Simulation summary

bare Ge(111), with adatoms and rest atoms (2×2), etch step F2(g) → 2 F (each on 1 Ge) (F2 breaking its F-F bond), 1.66 nm² cell by HSE06-D3(BJ)//r2SCAN+rVV10 (remark: not checked against measurements) → reaction energy from separated reactants to product -7.14 eV
cubic magnesium monoxide (Fm-3m), nickel substituting for magnesium, charge -1, spin 1/2, about D2h symmetry, nucleus: Ni with 6 O at 2.15 to 2.26 Å, part of the defect and with the most spin by PBEsol on HSE06 geometries (remark: transition-metal guests' couplings missed their lab check; not a gapped ground state in this method; the orbital term is left out, and may be large) → ⁶¹Ni anisotropic hyperfine coupling (A<sub>∥</sub> − A<sub>iso</sub>)/2 -58.1 MHz
a 3-atom Co cluster on bare C54-TiSi2(001), lowest form found, including any reaction with the surface by r2SCAN+rVV10 (remark: this method missed its lab check; may include a change of the surface itself; it reacts with the surface, and a lower structure may well be missing; the thin slab distorts; the surface is metastable, as it has a lower form; the reference is hcp Co, though this method puts fcc lower) → per-atom energy with the bulk metal as zero -0.61 eV
hexagonal gallium mononitride, strontium substituting for gallium, charge 0, spin 1/2, about Cs symmetry, nucleus: N with 3 Ga at 1.96 to 1.98 Å and 1 Sr at 2.32 Å, with the most spin by DD-PBE0 on HSE06 geometries → a<sub>iso</sub>(¹⁴N) 27.6 MHz, ¹⁴N anisotropic hyperfine constant b (A∥ = a + 2b) 35.7 MHz, quadrupolar coupling constant C<sub>Q</sub> for nitrogen-14 3.54 MHz, Voronoi spin population of the atom 0.747 electrons
α-cristobalite SiO2(101) with 4.9 single silanols per nm², C atom (bonded to 3 H and O; one of 5 alike) of intact adsorbed Ta(OMe)5, coverage 0.61 per nm² by r2SCAN ΔSCF on r2SCAN+rVV10 geometries (remark: not checked against measurements) → core-level C 1s binding-energy shift (relative to C bonded to 3 H and O in gaseous Ta(OMe)5) -0.25 eV, initial-state part of the C 1s shift (relative to C bonded to 3 H and O in gaseous Ta(OMe)5) 0.39 eV, final-state (screening) part of the C 1s shift (relative to C bonded to 3 H and O in gaseous Ta(OMe)5) -0.64 eV
Ru substituting for Al at the coincidence interface of NiAl(110) with Si-terminated 3C-SiC(111), substituting for Al 3.1 Å from the interface plane, one solute atom per 1.16 nm², matched at 10:14 surface cells, rotated by 10.9°, SiC strained by 1.4% and -0.6% by r2SCAN (remark: not checked against measurements; an idealized interface, with no sites tried inside the SiC) → energy of the segregated solute minus that of the solute on a substitutional site in bulk NiAl -0.76 eV
A-type lanthanum sesquioxide, oxygen interstitial, net spin 1 μB at charge -1 and 0 μB at charge -2 by HISS (remark: one charge is never the lowest (negative U); the host also self-traps holes; such values missed their lab check) → vertical PL energy, valence band hole captured by the defect at q = -2 0.82 eV, E<sub>opt</sub> (vertical), hole photoionization to the valence band from charge -1 3.61 eV
orthorhombic silicon carbodiimide nitride (Aea2), bismuth substituting for silicon by r2SCAN → QTAIM charge of the Bi atom with the defect in the +1 charge state 2.05 e, QTAIM charge of the Bi atom with the defect in the -1 charge state 1.74 e, QTAIM charge of the Bi atom with the defect in the -2 charge state 1.21 e, QTAIM charge of the Bi atom with the defect in the -3 charge state 0.61 e
ClF<sub>3</sub> adsorbed on Cl-terminated Si(111), with one Cl on each top Si atom, coverage 0.87 per nm², reacted: split into Cl (on Si), 2 × F (on Si) and SiFCl2 (with Cl2Si from the surface, unbound), 3 Cl-F bonds opened by HSE06-D3//r2SCAN+rVV10 (remark: not checked against measurements; other products may be lower) → adsorption energy of the reacted state relative to the gas-phase molecule (negative if exothermic) -8.82 eV
ferroelectric orthorhombic hafnium(IV) oxide, defect pair of silicon substituting for hafnium and zirconium substituting for hafnium, charge -1, spin 1/2, about C1 symmetry, nucleus: Zr with 7 O at 2.06 to 2.26 Å, part of the defect, 3.26 Å from the atom with the most spin by PBEsol on HSE06 geometries (remark: the electron may be partly the host's own) → ⁹¹Zr quadrupole coupling constant C<sub>Q</sub> 26.2 MHz, Voronoi spin population of the atom 0.011 electrons
monoclinic zirconium(IV) oxide (P2<sub>1</sub>/c), copper substituting for zirconium, net spin 2 μB at charge +1 and 1 μB at charge 0 by HSE06 (remark: the same atoms are lower as another defect; the host also self-traps holes; from an extrapolated curve; such barriers missed their lab check, and real ones can be far lower) → classical hole capture barrier at charge 0 from the configuration coordinate diagram 0.06 eV, ΔE<sub>b</sub> for h⁺ capture (Marcus), initial charge state 0 0.06 eV
amorphous In-Zn oxide (In:Zn = 1:2), In atom (with a share of the trapped electrons; neighbours O at 2.08, 2.09 and 2.15 Å; nearest metal In at 2.66 Å; 3.97 Å from the defect) at interstitial H (charge -1; as a hydroxyl; nearest metals Zn at 2.4 Å, Zn at 2.5 Å, In at 2.9 Å, Zn at 3.0 Å and In at 3.1 Å) by HSE06 on r2SCAN geometries (remark: such values missed their lab check, which had only other elements; a learned potential made the glass; it may ionize in a larger cell; metals trap two of the electrons, and in HSE06 such forms are almost never as stable as charge +1; includes a lasting rearrangement of the glass) → ¹¹⁵In C_Q -280 MHz, asymmetry parameter of the nuclear quadrupole interaction 0.65
α-aluminum(III) oxide (R-3c), defect pair of zinc substituting for aluminum and hydrogen in an interstitial position, net spin 2 μB at charge +2 and 1 μB at charge +1 by DD-r2SCAN (remark: it has rearranged away from the named sites) → charge-state transition level (2+/1+) referenced to the VBM 1.50 eV, charge-state transition level (2+/1+) under the CBM 8.65 eV
bare (0001)-oriented cobalt surface, Si atom (bonded to 3 Co of the surface) of reacted SiI4 (split into Si (on Co) and 4 × I (on Co)), coverage 1.19 per nm² by PBEsol ΔSCF on r2SCAN+rVV10 geometries (remark: not checked against measurements; other products may be lower) → Si 2p3/2 BE shift from Si with 4 bonded I neighbors in SiI<sub>4</sub> vapor (WF of the adsorbate-free surface added) -4.39 eV
bare (111)-oriented aluminum surface, ordered monolayer of the alkyne C12H5F17 (R-C≡CH → RCC* + ½ H2, R = 1H,1H,2H,2H-perfluorodecyl), 2.9 molecules per nm², 1 per cell by optB88-vdW on rev-vdW-DF2 geometries (remark: not checked against measurements; noisy by about 0.05 eV) → substrate workfunction (WF) before SAM deposition 4.20 eV
amorphous In-Ga-O with In:Ga = 1:1, O atom (bonded to 2 In and 1 Ga; 2.91 Å from the defect) at interstitial H (charge -1; as H on metal; nearest metals In at 1.8 Å, In at 2.0 Å, Ga at 3.1 Å, Ga at 3.5 Å and Ga at 3.7 Å) by r2SCAN (remark: not checked against measurements; a learned potential made the glass; usually not the lowest form at this charge; without the cell's charged background, about 0.2 eV higher per unit of positive charge; with the core hole its sign may differ) → O 1s XPS binding energy shift (initial-state approximation) referenced to the mean of all O sites in the defect-free film -0.32 eV, initial-state O 1s core-level binding energy shift relative to the same atom in the defect-free structure -0.12 eV
β-Ga2O3 (C2/m), Be on Ga's site next to Hf on Ga's site, in its lowest form at each charge by HSE06 (remark: not checked against measurements) → algebraically smallest eigenvalue of P<sub>ij</sub>, the elastic dipole tensor, in the 0 charge state (positive if the crystal expands) -2.2 eV, P<sub>2</sub> (q = 0), elastic dipole tensor eigenvalue with P<sub>1</sub> ≤ P<sub>2</sub> ≤ P<sub>3</sub> (positive for expansion) -1.3 eV, P<sub>1</sub> in the 0 charge state (elastic dipole principal values ordered P<sub>1</sub> ≥ P<sub>2</sub> ≥ P<sub>3</sub>, positive for dilatation of the crystal) -0.4 eV
reaction Ru(CH2CHCH2)2(cod)* → Ru(CH2CHCH2)2* + cod* on Ru(0001) precovered with 7.5 NH per nm², 1.59 nm² cell, cod: 1,5-cyclooctadiene by rev-vdW-DF2 (remark: this method missed its lab check on clean surfaces' barriers; the layer has a lower arrangement that the search missed) → activation barrier relative to the adsorbed reactant 2.46 eV, E<sub>TS</sub> relative to the gas-phase reactant 1.65 eV
0.25 ML O(fcc)/Ir(111)-(2×2), F atom (bonded to Ta; F-Ta 1.85 Å; one of 2 alike) of intact adsorbed TaF5, coverage 0.98 per nm² by PBEsol ΔSCF on r2SCAN+rVV10 geometries (remark: not checked against measurements; a bond of the surface opens) → ΔE<sub>B</sub>(F 1s) + Φ(adsorbate-free surface), relative to the average over 5 F bonded to Ta in gaseous TaF<sub>5</sub> -3.04 eV
tetragonal strontium titanium trioxide (I4/mcm), technetium substituting for titanium, net spin 0 μB at charge +3 and 1 μB at charge +2 by DD-r2SCAN (remark: the carrier changes its orbital on the way; depends on the cell's size; may include a distortion of the host itself; such barriers missed their lab check, and real ones can be far lower) → electron capture barrier from Marcus theory (initial charge state +3) 0.70 eV, classical hole capture barrier at charge +2 from the configuration coordinate diagram 0.05 eV, ΔE<sub>b</sub> for h⁺ capture (Marcus), initial charge state +2 0.05 eV
one H atom captured in an O vacancy in a-InGaMgO_x (In:Ga:Mg = 1:1:1), charge -1, with H bonded to In at 1.72 Å, In at 2.25 Å, and 2.53 Å from the nearest O by r2SCAN (remark: a learned potential made the glass; this method's wavenumbers just missed their lab check) → highest harmonic wavenumber of H 1764 1/cm, Bader charge of H -0.41 e
In-Ga-Zn oxide (amorphous, 3:1:1 metal atomic ratio), Zn atom (neighbours O at 1.94, 1.98 and 2.08 Å; H at 1.61 Å; nearest metal Ga at 2.87 Å; 1.61 Å from the defect) at an O vacancy with one H 2.7 Å away (charge -1; as H on metal; the missing O was bonded to 2 In and 1 Ga; the metals nearest to the vacant site are In at 1.5 Å, Ga at 1.7 Å, In at 2.9 Å, Zn at 3.2 Å and In at 3.3 Å) by r2SCAN ΔSCF (remark: not checked against measurements; a learned potential made the glass; metals trap two of the electrons, and in HSE06 such forms are almost never as stable as charge +1; includes a lasting rearrangement of the glass; without the cell's charged background, about 0.2 eV higher per unit of positive charge) → core-electron binding energy shift ΔCEBE of Zn 2p from the Zn mean in the defect-free film -0.18 eV
reaction Ta((CH3)3CN)(N(CH3)2)N* → Ta((CH3)3CN)N* + N(CH3)2* on N-terminated ε-TaN(10-11) by harmonic transition-state theory on RPBE//rev-vdW-DF2 → base-10 logarithm of the forward reaction rate constant in s⁻¹ at 200 °C 3.2, base-10 logarithm of the forward reaction rate constant in s⁻¹ at 300 °C 4.8, base-10 logarithm of the forward reaction rate constant in s⁻¹ at 400 °C 6.0, log10 of the reverse rate coefficient in s⁻¹ per surface site at 300 °C, for unit coverages of the reacting species 5.0
CuAu-I ordered In<sub>0.5</sub>Ga<sub>0.5</sub>As (P-4m2), defect pair of beryllium substituting for gallium and tellurium substituting for arsenic, an ordered alloy, in its lowest form at each charge by HSE06 (remark: not checked against measurements) → algebraically smallest eigenvalue of P<sub>ij</sub>, the elastic dipole tensor, in the 0 charge state (positive if the crystal expands) -1.4 eV, P<sub>2</sub> (q = 0), elastic dipole tensor eigenvalue with P<sub>1</sub> ≤ P<sub>2</sub> ≤ P<sub>3</sub> (positive for expansion) -0.4 eV, P<sub>1</sub> in the 0 charge state (elastic dipole principal values ordered P<sub>1</sub> ≥ P<sub>2</sub> ≥ P<sub>3</sub>, positive for dilatation of the crystal) 0.4 eV
4H-carborundum (P6<sub>3</sub>mc), selenium substituting for carbon, 4H polytype, charge +1, spin 1/2, on the hexagonal site of C, about Cs symmetry, nucleus: C with 4 Si at 1.84 to 1.89 Å, 1.84 Å from the atom with the most spin by r2SCAN on HSE06 geometries (remark: in a test radical the isotropic part was over 25% off the all-electron value) → ¹³C Fermi contact term a 52.1 MHz, b(¹³C) (where A∥ = a + 2b) 1.01 MHz
bulk MgF2 (P42/mnm), etch reaction MgF2(s) + Hacnac(g) → MgF(acnac)(g) + HF(g) (acnac = 4-iminopent-2-en-2-olate) by r2SCAN+rVV10 → total reaction energy per atom removed 3.73 eV
La<sub>2</sub>Si<sub>2</sub>O<sub>7</sub> (amorphous), reaction Si-O + NH3 → Si-NH2 + H-O of one molecule with one Si-O bond, at one 1.62 Å bond picked for a low transition state, with the attacked Si bonded to 4 O, and the leaving O to 1 Si and 2 La at angles of 85° and 125° to the bond by transition-state theory on r2SCAN+rVV10 (remark: not checked against measurements; a learned potential made the glass; other bonds change too; may be several orders of magnitude too high; the search is unsure in glasses with a metal; the highest of 3 saddles; a higher saddle may lie on the way; no tunnelling or back reaction) → log10 per-bond rate (s⁻¹, equilibrated with 1 bar of gas, 25 °C) -12.5
a-InGaZnO<sub>4</sub> cooled at a rate of 270 × 10¹² K/s, hydroxyl's O at interstitial H (charge +1) by r2SCAN ΔSCF (remark: a learned potential made the glass; some sites include a lasting rearrangement of the glass) → 1σ spread of the O 1s core-level binding-energy shift over 36 sites 0.47 eV
conversion of Ga(OH)<sub>2</sub>(NHGaF<sub>2</sub>(H<sub>2</sub>O))(H<sub>2</sub>O) into Ga(OH)<sub>2</sub>(NH<sub>2</sub>)(H<sub>2</sub>O) and GaF<sub>2</sub>Cl(H<sub>2</sub>O) by reaction with HCl in water, undissociated molecules at 1 mol/L in pure water, no explicit solvent by PBE0-D3(BJ)/SMD//B3LYP-D4 (remark: checked against only a few measurements) → reaction Gibbs energy Δ<sub>r</sub>G at 25 °C -58.6 kJ mol⁻¹
the gas-phase dissociative ionization e⁻ + SePhCl → SeCl + Ph⁺ + 2 e⁻ by B2GP-PLYP-D3(BJ)//ωB97X-D3(BJ) (remark: not checked against measurements) → E<sub>th</sub> (thermochemical, 0 K) 11.32 eV
cubic Y2O3 (Ia-3), N on O's site next to Si on Y's site, charge -2, C1 symmetry, local vibrational mode: the 3rd highest of 3, mainly a stretch of O-Si by r2SCAN (remark: its lab check passed, but had no case like this) → isotopic shift in harmonic frequency on replacing the defect's ¹⁴N with ¹⁵N -0.8 1/cm, harmonic vibrational frequency shift on substituting ³⁰Si for the defect's ²⁸Si -4.0 1/cm, ¹⁶O → ¹⁸O isotope shift of the harmonic frequency for an O atom 1.75 Å from the defect Si atom -13.2 1/cm
WBr4I + HI → WBr3I2 + HBr (gas-phase protonolysis) by transition-state theory with Eckart tunneling on PBE0-D3(BJ)//ωB97X-D3(BJ) (remark: the same calculation in ωB97M-V missed its lab check on rates; strong spin-orbit coupling is left out) → log10 rate constant (cm3 molecule-1 s-1, 100 °C, high-P limit) -14.9, log10 rate constant (cm3 molecule-1 s-1, 200 °C, high-P limit) -14.7, log10 rate constant (cm3 molecule-1 s-1, 300 °C, high-P limit) -14.5, log10 rate constant (cm3 molecule-1 s-1, 400 °C, high-P limit) -14.4